orthorhombic TaNbP$_{2}$ (No. 25) | DFT-LDA | density of states within about 0.2 eV of the Fermi level: 0.213 states/eV per atom
tetragonal Li$_{2}$InPTe (No. 123) | r2SCAN meta-GGA | density of states within about 0.2 eV of the Fermi level: 0.238 states/eV per atom
tetragonal Ba$_{2}$ZrNbO$_{6}$ (No. 123), -4.5% uniaxial strain along [001], other dimensions held | DFT (PBE) | density of states within about 0.2 eV of the Fermi level: 0.204 states/eV per atom | energy relative to the unstrained cell: 32.33 meV/atom | uniaxial stress, positive in tension: -16.85 GPa
trigonal Re$_{2}$SSe$_{3}$ (No. 156), on the lattice of W2SSe3 | r2SCAN+rVV10 | density of states within about 0.2 eV of the Fermi level: 0.813 states/eV per atom
trigonal YSc$_{2}$N$_{3}$ (No. 164), -1% biaxial strain in the (10-10) plane | DFT (PBEsol) | density of states within about 0.2 eV of the Fermi level: 0.031 states/eV per atom | energy relative to the unstrained cell: 3.545 meV/atom | mean in-plane stress, positive in tension: -4.533 GPa
monoclinic RuPtInSb (No. 8), -1.2% biaxial strain in the (001) plane | DFT (PBEsol) | density of states within about 0.2 eV of the Fermi level: 0.469 states/eV per atom
Cu6GaSn (Pmm2), -0.8% biaxial strain in the (001) plane | DFT (PBEsol) (remark: doubtful: the k-mesh, or the interpolation on it, may be too coarse) | density of states within about 0.2 eV of the Fermi level: 0.275 states/eV per atom
LiTaRu2 (Fm-3m) | DFT (PBE) | density of states within about 0.2 eV of the Fermi level: 0.842 states/eV per atom | mean Fermi velocity: 3.923 10⁵ m/s | shear modulus (Hill average): 67.48 GPa | Young's modulus (Hill average): 181.2 GPa | elastic constant C11: 287.6 GPa | elastic constant C12: 143.5 GPa
AlP (P-6m2) | r2SCAN meta-GGA | density of states within about 0.2 eV of the Fermi level: 0.269 states/eV per atom | mean Fermi velocity: 12.30 10⁵ m/s | energy relative to the wurtzite structure: 606.8 meV/atom
trigonal HfNb$_{2}$N$_{3}$ (No. 164), at 7.5 GPa | WC | density of states within about 0.2 eV of the Fermi level: 0.410 states/eV per atom
WN (P63/mmc), -4.5% biaxial strain in the (0001) plane | DFT (PBEsol) | density of states within about 0.2 eV of the Fermi level: 0.370 states/eV per atom | energy relative to the unstrained cell: 117.5 meV/atom | mean in-plane stress, positive in tension: -45.10 GPa
hexagonal WNbTe4 (P-6m2) | DFT-LDA | density of states within about 0.2 eV of the Fermi level: 0.574 states/eV per atom
IrNi2AgAl4 (P4/mmm) | PW91 | density of states within about 0.2 eV of the Fermi level: 0.422 states/eV per atom
B2 LaMg (No. 221) | DFT (PBE) (remark: doubtful) | density of states within about 0.2 eV of the Fermi level: 1.075 states/eV per atom | elastic constant C11: 47.15 GPa
tetragonal Mn$_{3}$Al (No. 139), +2% biaxial strain in the (001) plane | DFT (PBE) | density of states within about 0.2 eV of the Fermi level: 0.931 states/eV per atom | mean Fermi velocity: 2.539 10⁵ m/s | spin polarisation near the Fermi level: -53.53 % | largest spin moment on one atom: 2.571 μB
β-zirconium | r2SCAN meta-GGA | density of states within about 0.2 eV of the Fermi level: 1.777 states/eV per atom | mean Fermi velocity: 4.098 10⁵ m/s | energy relative to the P6/mmm structure: 133.9 meV/atom
tetragonal Sr$_{2}$TaSnO$_{6}$ (No. 123) | DFT (PBEsol) | density of states within about 0.2 eV of the Fermi level: 0.111 states/eV per atom
hexagonal titanium diboride, +1.12% shear strain between [0001] and [1-100] | AM05 | density of states within about 0.2 eV of the Fermi level: 0.129 states/eV per atom
tetragonal HfSi$_{3}$N$_{4}$ (No. 123) | rSCAN | density of states within about 0.2 eV of the Fermi level: 0.335 states/eV per atom
monoclinic HfZr$_{3}$Si$_{2}$Ge$_{2}$ (No. 6) | optB86b-vdW | density of states within about 0.2 eV of the Fermi level: 0.227 states/eV per atom
VMoS2Se2 (P-6m2) | DFT-LDA | density of states within about 0.2 eV of the Fermi level: 0.533 states/eV per atom | largest spin moment on one atom: 0.000 μB | spin polarisation near the Fermi level: -4.74 %
cubic YHg (No. 221) | WC | density of states within about 0.2 eV of the Fermi level: 1.046 states/eV per atom | mean Fermi velocity: 3.598 10⁵ m/s
gray antimony (Sb) | revPBE (remark: doubtful) | density of states within about 0.2 eV of the Fermi level: 0.064 states/eV per atom
rhombohedral Nb$_{2}$CSi (No. 166) | DFT (PBE) | density of states within about 0.2 eV of the Fermi level: 0.682 states/eV per atom | mean Fermi velocity: 4.702 10⁵ m/s
hcp platinum (No. 194) | r2SCAN meta-GGA (remark: doubtful) | density of states within about 0.2 eV of the Fermi level: 1.771 states/eV per atom
NbSnS4 (P2/m), -0.75% uniaxial strain along [010] | PBE+D3(BJ) | density of states within about 0.2 eV of the Fermi level: 0.434 states/eV per atom | uniaxial stress, positive in tension: -0.816 GPa
NiAs-type scandium monotelluride (No. 194), +3% biaxial strain in the (0001) plane | SCAN | density of states within about 0.2 eV of the Fermi level: 0.674 states/eV per atom
Fe2Co2Pt (I4mm), on the lattice of Fe2Co2Ni | DFT-LDA | density of states within about 0.2 eV of the Fermi level: 1.536 states/eV per atom | spin polarisation near the Fermi level: 9.57 % | largest spin moment on one atom: 0.654 μB
trigonal Ga$_{2}$NP (No. 164) | WC | density of states within about 0.2 eV of the Fermi level: 0.327 states/eV per atom | mean Fermi velocity: 9.078 10⁵ m/s
orthorhombic NbTaSi$_{2}$ (No. 25) | SCAN | density of states within about 0.2 eV of the Fermi level: 0.354 states/eV per atom | mean Fermi velocity: 6.733 10⁵ m/s
hexagonal aluminium antimonide (AlSb) (No. 194) | rSCAN | density of states within about 0.2 eV of the Fermi level: 0.314 states/eV per atom | mean Fermi velocity: 8.492 10⁵ m/s
α-titanium, at 4 GPa | r2SCAN meta-GGA | density of states within about 0.2 eV of the Fermi level: 0.869 states/eV per atom | mean Fermi velocity: 3.246 10⁵ m/s